{"compound": "GeSb2Te4", "space_group": "No. 160", "method": "DFT (LDA)", "computed largest energy gap near the Fermi level [eV]": 0.254, "computed energy gap between occupied and unoccupied states [eV]": 0.254}
{"compound": "GePt2SiTi2", "space_group": "No. 115", "method": "hybrid DFT (HSE06)", "computed largest energy gap near the Fermi level [eV]": 1.638, "computed energy gap between occupied and unoccupied states [eV]": 1.638}